Mn$_2$YSe$_4$ (Cmcm); r2SCAN; ⟨q$_{Bader}$⟩(Y) 1.95 e; ⟨q$_{Bader}$⟩(Mn) 1.21 e; ⟨q$_{Bader}$⟩(Se) -1.09 e
CuLa$_2$RbS$_4$ (Cmcm); r2SCAN+rVV10; ⟨q$_{Bader}$⟩(Rb) 0.82 e; ⟨q$_{Bader}$⟩(La) 1.89 e; ⟨q$_{Bader}$⟩(Cu) 0.45 e; ⟨q$_{Bader}$⟩(S) -1.26 e